DD-PBE0 on HSE06 geometries predicts that the Be_C–Be_C complex in cubic C (carbon) in #227 (charge +1, spin 1/2, about Cs symmetry, nucleus: Be with 3 C at 1.80 to 1.86 Å and 1 Be at 1.84 Å, part of the defect, 1.8 Å from the atom with the most spin) has an isotropic ⁹Be HFCC a_iso of 6.54 MHz, a dipolar hyperfine coupling constant T of ⁹Be (A∥ = a_iso + 2T) of -1.90 MHz, a ⁹Be nuclear quadrupolar coupling constant CQ of 0.31 MHz and an atomic spin population (Voronoi partitioning) of 0.073 electrons.
LAK on r2SCAN geometries gives InSb:Ca (F-43m, N_Ca = 4.5×10²⁰ cm⁻³, 3.12% of In sites) (neutral dopants in a periodic supercell, lattice constants fixed at the undoped r2SCAN+rVV10 values, without SOC) (remark: the same calculation in HSE06 missed its lab check) a calculated doping-induced band gap change between the host-like band edges of 0.070 eV.
PBEsol on rescaled r2SCAN geometries predicts that a free-standing 0.46 nm diameter [110] nanowire of cubic PtAl2 (platinum dialuminide) in #225 (4-atom Al3Pt repeat unit) (remark: this method missed its lab check on elements' work functions) has a workfunction ϕ of 4.17 eV.
r2SCAN+rVV10 predicts that a 3-atom Al nanocluster on the (101) face of α-cristobalite SiO2 carrying 2.4 Me3SiO groups/nm² and 2.4 OH groups/nm² (most favorable stacked or standing-up configuration) (remark: may include a change of the surface itself; an atom lies within the surface) has a shortest Al-Al bond length in the cluster of 2.45 angstrom, a nearest-neighbor distance to a surface O atom of 2.00 angstrom, a Bader net charge on the supported cluster (positive = electron-deficient) of 0.23 e, a cluster net spin magnetic moment from Hirshfeld analysis of 0.8 μ_B and a cluster/support interaction energy with the isolated cluster kept at its adsorbed geometry (positive for attraction) of 0.67 eV.
ωB97M-V//ωB97X-D3(BJ) gives the gas-phase reaction HfCpCl3 + Si(OH)(OSiH3)3 → Hf(OH)Cl3 + Si(OSiH3)3(cyclo[CHCHCHCHCH]) (second reactant: a molecular model of a lone silanol; surface modeled: silica) (remark: not checked against measurements; the saddle lies below the separated products; another of the model's groups binds in the highest saddle, which may lie too low) an enthalpy of activation at 298 K (singlet pathway, from separated reactants) of 104.3 kJ mol⁻¹.
LAK on r2SCAN geometries gives an In atom (bonded to 6 O; 3.52 Å from the defect) at an O vacancy (charge +2; the missing O was bonded to 1 In and 2 Ga; nearest metals Ga at 2.3 Å, Ga at 2.4 Å, In at 2.6 Å, Zn at 2.8 Å and Ga at 3.1 Å) in amorphous phase of In-Ga-Zn-O with 2:3:1 cation stoichiometry (remark: such values missed their lab check, which had only other elements; a learned potential made the glass; includes a lasting rearrangement of the glass) a quadrupole coupling constant C_Q of ¹¹⁵In of 139 MHz.
BEEF-vdW on rev-vdW-DF2 geometries predicts that an ordered monolayer of the sulfonic acid C4H10O3S (R-SO3H → RSO3* + H*, R = butyl, H* on a surface anion) on bare Ga2O3(010) in its β phase (4.37 molecules/nm², 3 per cell) (remark: this kind of calculation missed its lab check; such changes were mostly too negative) has a surface-dipole contribution to the work function change on coating (vacuum-level step, no band bending) of -1.07 eV.
HISS predicts that P on C's site next to P on Si's site in 4H-SiC in P63mc (on the hexagonal site of C and the quasi-cubic site of Si, net spin 0 μB at charge +2 and 1 μB at charge +1) (remark: one charge is never the lowest (negative U); the pair isn't bound at some charges; this method missed its lab check) has a (+/2+) CTL above the VBM of 2.88 eV and a (+/2+) CTL below the CBM of 0.80 eV.
PBE0-D3(BJ)/SMD//B3LYP-D4 gives the aqueous cleavage of the Ga-O bond of Ga(OH)2(H2O)-OZn(OH)(H2O)2 (a cluster model of an oxide of In, Ga, Zn or Sn, such as IGZO or ITO) by HF with H3O⁺ (3 additional explicit water molecules, 1 M preassociated etchant, incoming ligand binds to the metal first) (remark: this method missed its lab check; a structure keeps a stray imaginary mode; includes the metal's uptake of water; the metal may hold too few waters; forms with a further bridge, which can be much lower, were left out) a Gibbs free energy change from the separated reactants to the product complex at 25 °C of -84.0 kJ mol⁻¹.
HSE06 ΔSCF on r2SCAN geometries gives a Ga atom (with a share of the trapped electrons; neighbours O at 1.90, 1.91 and 1.92 Å; nearest metal In at 2.63 Å; 1.53 Å from the defect) at an O vacancy with one H 2.8 Å away (charge -1; as H on metal; the missing O was bonded to 1 In, 1 Ga and 2 Zn; the metals nearest to the vacant site are Ga at 1.5 Å, In at 1.8 Å, Zn at 2.7 Å, Zn at 2.9 Å and Zn at 3.0 Å) in amorphous In-Ga-Zn oxide (In:Ga:Zn = 3:1:2) (remark: not checked against measurements; a learned potential made the glass; it may ionize in a larger cell; metals trap two of the electrons, and in HSE06 such forms are almost never as stable as charge +1; without the cell's charged background, about 0.2 eV higher per unit of positive charge) a Ga 2p binding energy relative to the average for gallium in the defect-free film of -0.71 eV.
rev-vdW-DF2 gives the reaction Hf(CH2)(CH3)* → Hf(CH3)* + CH2* on Hf/N-terminated HfN(100) (remark: this method puts whole depositions too far uphill) a ΔrE for separately adsorbed species of 1.52 eV.
B3LYP-D4/C-PCM gives the first intermediate on the reaction profile for Si-Ge bond breaking in water with HF as the etchant (SiGe represented by the Si(OH)3-Ge(SiH3)3 cluster) (3 further explicit waters, etchant at 1 mol/L, associative path; at this point: adduct) a length of the Si–Ge bond to the leaving group of 2.410 angstrom, an internuclear separation R(Si–F) of the new bond of 1.753 angstrom and an angle between the newly formed bond and the leaving-group bond of 89 degrees.
HSE06 ΔSCF on r2SCAN+rVV10 geometries gives a Zr atom (bonded to 4 N, and to 2 O of the surface) of intact adsorbed Zr(NEtMe)4 on bare (-111) surface of monoclinic ZrO2 (coverage 0.75 × 10¹⁴ cm⁻²) (remark: not checked against measurements; less sure for a transition metal in a compound) a core-level Zr 3d5/2 binding-energy shift (relative to Zr bonded to 4 N in gaseous Zr(NEtMe)4) of 0.51 eV.
a collision-limit estimate on ωB97M-V//PBE0-D3(BJ) predicts that the gas-phase reaction MoF5(OtBu) → MoF5 + OtBu (remark: not checked against measurements; unsure, as CCSD(T) disagrees) has a log10 of the upper limit to the high-pressure-limit rate constant (s⁻¹) at 400 °C of -0.4.
PBE0-D3(BJ)/SMD//B3LYP-D4 predicts that the rupture of the Si–N linkage of Si(NH2)(OH)2-NHSiH3, a molecular model of silicon nitride, by HF together with H3PO4 in aqueous medium (associative reaction path, 1 M etchant as a preformed complex, 3 added explicit waters) (remark: this method missed its lab check) has a Gibbs free energy of the third intermediate (adduct) relative to the separated reactants at 25 °C of -64.5 kJ mol⁻¹, a G(TS4) − G(separated reactants) at 25 °C (TS4 involving 3 H transfers) of -18.1 kJ mol⁻¹, a free energy ΔG of the fourth reaction intermediate referenced to infinitely separated reactants (adduct, 25 °C) of -16.3 kJ mol⁻¹, a Gibbs free energy of the fifth transition state (Si–O bond cleavage) relative to the separated reactants at 25 °C of -10.0 kJ mol⁻¹, a ΔG(INT5, adduct) at 25 °C relative to separated reactants of -56.7 kJ mol⁻¹ and a Gibbs free energy change from the separated reactants to the product complex at 25 °C of -85.8 kJ mol⁻¹.
HISS gives the F_O–H_i complex in ordered Hf0.5Zr0.5O2 in #7 (at an O site coordinated by 1 Hf and 2 Zr (mean distance 2.11 Å), magnetic moment 0 μB in charge state 0 and 1 μB in charge state -1) (remark: one charge is never the lowest (negative U); such values missed their lab check) an energy released on relaxing charge state 0 from the equilibrium geometry of charge state -1 to its own of 0.98 eV, a Huang–Rhys factor in charge state 0, starting from the geometry of charge state -1 of 28, a ħΩ (charge 0, 0/-1 configuration coordinate) of 29 meV and a ħΩ (charge -1, 0/-1 configuration coordinate) of 28 meV.
DFT (r2SCAN) predicts that an In atom (neighbours O at 2.02, 2.06, 2.11, 2.25 and 2.27 Å; nearest metal Zn at 3.14 Å; 2.31 Å from the defect) at an O vacancy (charge +2; the missing O was bonded to 2 In and 2 Zn; nearest metals Zn at 1.7 Å, In at 2.2 Å, In at 2.3 Å, Zn at 2.9 Å and Zn at 3.2 Å) in a-In-Zn-O (cation ratio In:Zn = 1:2) (remark: such values missed their lab check, which had only other elements; a learned potential made the glass) has a quadrupole coupling constant C_Q of ¹¹⁵In of 184 MHz and an electric field gradient asymmetry parameter of 0.31.
harmonic transition-state theory on r2SCAN+rVV10//rev-vdW-DF2 predicts that the step CH3CH2OH* → CH3CH2O* + H* on hfac-precovered Ru(0001) (1.3 hfac/nm²) (1.59 nm² cell, hfac: hexafluoroacetylacetonate) (remark: the same calculation in rev-vdW-DF2 missed its lab check on clean surfaces' barriers; the barrier may be too high, as the path starts above the reactants' lowest state; any barrier to entering the layer is left out) has a log10 of the reactive sticking coefficient at 300 °C, neglecting site blocking by the layer of -0.2.
CCSD(T)//ωB97X-D3(BJ) gives the gas-phase dissociative electron attachment e⁻ + ZnMe2(NHMe2) → ZnMe(NHMe2)⁻ (as loosely held pieces) + CH3 (remark: not checked against measurements) a thermochemical threshold at 0 K of 2.56 eV.
binary-encounter-Bethe (BEB) theory on G0W0 levels//ωB97X-D3(BJ) gives gaseous HNEt2 (name: diethylamine) (remark: not checked against measurements) a total ionization cross section at an incident electron energy of 70 eV of 14.6 Å², a total ionization cross section at an incident electron energy of 100 eV of 14.2 Å², a total ionization cross section at an incident electron energy of 200 eV of 11.2 Å², a total ionization cross section at an incident electron energy of 500 eV of 6.55 Å² and a total ionization cross section at an incident electron energy of 1000 eV of 3.96 Å².
r2SCAN ΔSCF on r2SCAN+rVV10 geometries predicts that an F atom (bonded to C, and to Si of the surface) of intact adsorbed CHF3 on bare β-Si3N4(0001) (coverage 0.67 per nm²) (remark: not checked against measurements; the surface is metastable, as it has a lower form; at best metastable, as a reacted form is lower; less sure, as electrons probably drifted into a level that the hole pulls down) has a F 1s XPS chemical shift referenced to the F atom bonded to C in the free CHF3 molecule of -0.57 eV and a final-state relaxation contribution to the F 1s chemical shift from fluorine bonded to carbon in the free CHF3 molecule of -2.54 eV.
transition-state theory with Eckart tunneling on ωB97M-V//ωB97X-D3(BJ) gives the vapor-phase conversion of WCl6 to W((CH3)3CNH)Cl5 by protonolysis with (CH3)3CNH2 (byproduct HCl) (remark: this method missed its lab check on rates) a decadic logarithm of the reaction rate constant in cm³ per molecule per second at 100 °C in the high-pressure limit of -27.0, a decadic logarithm of the reaction rate constant in cm³ per molecule per second at 200 °C in the high-pressure limit of -24.5, a decadic logarithm of the reaction rate constant in cm³ per molecule per second at 300 °C in the high-pressure limit of -22.9 and a decadic logarithm of the reaction rate constant in cm³ per molecule per second at 400 °C in the high-pressure limit of -21.7.
ωB97X-D3(BJ) predicts that the activated complex in the gas-phase protolytic reaction between SiHCl2I and HI that yields SiHClI2 and HCl (singlet pathway) has a H-Cl distance (forming bond) of 1.38 angstrom and a Mayer bond order between the bond-forming H and Cl atoms of 0.70.
r2SCAN ΔSCF on r2SCAN+rVV10 geometries predicts that an O atom (bonded to C and Ti, and to Al of the surface; one of 3 alike) of intact adsorbed Ti(OMe)4 on bare (0001) surface of α-Al2O3 (coverage 0.73 × 10¹⁴ cm⁻²) (remark: not checked against measurements) has a core-level O 1s binding-energy shift (relative to O bonded to C and Ti in gaseous Ti(OMe)4) of 0.58 eV, an initial-state part of the O 1s shift (relative to O bonded to C and Ti in gaseous Ti(OMe)4) of 1.28 eV and a final-state (screening) part of the O 1s shift (relative to O bonded to C and Ti in gaseous Ti(OMe)4) of -0.70 eV.
PBE0-D3(BJ)//ωB97X-D3(BJ) gives the gas-phase ion-pair formation e⁻ + Mo(CO)5(SMe2) → Mo(CO)4(SMe2)⁻ + CO⁺ + e⁻ (remark: not checked against measurements) a thermochemical threshold at 0 K of 14.32 eV.
r2SCAN+rVV10//rev-vdW-DF2 predicts that the reaction of a surface-bound acac ligand with one O adatom yielding surface-bound CH3C(O)CHC(CH2)O and OH on the (100) face of Ir (acac: acetylacetonate) (remark: not checked against measurements) has a ΔrE for separately adsorbed species of -0.80 eV.
DFT (r2SCAN) predicts that ZnTe (F-43m) with a substitutional sodium concentration of 1.1×10²¹ cm⁻³ (6.25% of the zinc sublattice) (neutral dopants in a periodic supercell, lattice constants fixed at the undoped r2SCAN+rVV10 values, without SOC) (remark: the same calculation in HSE06 missed its lab check) has a calculated change in Eg on adding as many holes to the undoped host in jellium of 0.020 eV, an optical gap widening in a charged cell of the undoped host with as many holes and a uniform negative background of 0.472 eV, an optical effective mass of the undoped host with the same number of holes in a jellium background of 0.547 mₑ and an unscreened Drude plasma frequency of the pure host with equivalent jellium-compensated hole doping of 1.67 eV.
DFT (PBEsol) gives Be-doped tetragonal (P42/nmc) ZrO2 with Be on 3.12% of cation sites and compensating vacancies on 1.56% of O sites (epitaxially strained to the (111) plane of the polar phase at 0% biaxial strain, in its own lowest-energy orientation, single Zr31BeO63 SQS) (remark: the same calculation in r2SCAN+rVV10 missed its lab check) a ΔE vs. polar Pca21 film of -7.8 meV per formula unit.
r2SCAN+rVV10 predicts that the etch step *OH + *OH → *O + H2O(g) (H2O forming from OH and a neighbouring OH; once the site has reacted with 2 HF) on pristine monoclinic HfO2(-111) (cell area 1.31 nm²) (remark: the reference surface relaxed to a lower form; the saddle covers only a later part of the step) has a q_Bader(H, reacting atom) at the TS of 0.65 e.
DFT (r2SCAN) predicts that an O atom (bonded to 2 Ga and 1 Zn; 2.75 Å from the defect) at an O vacancy holding one H (charge -1; as H on metal; the missing O was bonded to 2 Ga and 1 Zn; nearest metals Ga at 1.5 Å, Ga at 1.7 Å, Zn at 2.3 Å, Ga at 3.2 Å and Ga at 3.3 Å) in amorphous In-Ga-Zn oxide (In:Ga:Zn = 1:3:2) (remark: such values missed their lab check; a learned potential made the glass; metals trap two of the electrons, and in HSE06 such forms are almost never as stable as charge +1) has a nuclear quadrupole coupling constant C_Q of ¹⁷O of -4.28 MHz and an electric field gradient asymmetry parameter of 0.80.
hybrid DFT (HSE06) gives V_Si near the interface of SiO2 on the 4H polytype of SiC, (1-100) face (3.7 Å past interface 1 into 4H-SiC, position bonded to 4 carbon atoms) (remark: one site in one model) a total spin moment in charge state -3 of 1 μ_B, a shortest C-C distance across the vacancy in charge state -3 of 3.36 angstrom and a maximum on-site spin moment from Hirshfeld partitioning, on C, charge state -3 of 0.55 μ_B.
DFT (r2SCAN) gives the Ge_Ga–Mn_Ga complex in wurtzite gallium nitride (charge-state-specific ground-state geometry) (remark: the pair may not be bound; not checked against measurements) a V_rel (q = +2, EF = VBM) of 0.2 Å^3, a relaxation volume in charge state +2 with the Fermi level at the conduction band minimum of 11.6 Å^3, a dΔE_f/dε for (001) in-plane biaxial strain (positive in tension), q = +2, εF = 0 at the VBM of -99 meV/%, a dE_f/dε for uniaxial stress ∥ [100] (ε > 0 in tension, q = +2, EF = E_VBM, min. over orientations) of -72 meV/% and an upper limit over orientations of the formation energy vs. tensile strain slope, uniaxial stress along [100], charge +2, Fermi energy at the valence band edge of -3 meV/%.